Computed values

Q: What does HSE give for a P-on-N substitution (P_N) in beta-Si3N4 (S = 1/2 center of charge +1 and roughly C3h symmetry, on the N site coordinated by 3 Si at 1.73 Å on average) (remark: this charge is never the stable one)?
A: The total net spin on nitrogen atoms is 0.33 electrons, the total net spin on phosphorus atoms is 0.64 electrons and the total net spin on silicon atoms is 0.04 electrons.

Task: estimate the PBEsol on HSE06 geometries result for a P-on-Si substitution (P_Si) in Si2N2O (Cmc21) (q = 0, S = 1/2, approximately C1 symmetry) (remark: this charge is never the stable one).
Answer: total net spin on nitrogen atoms 0.31 electrons, total net spin on oxygen atoms 0.19 electrons, total net spin on phosphorus atoms 0.43 electrons and total net spin on silicon atoms 0.07 electrons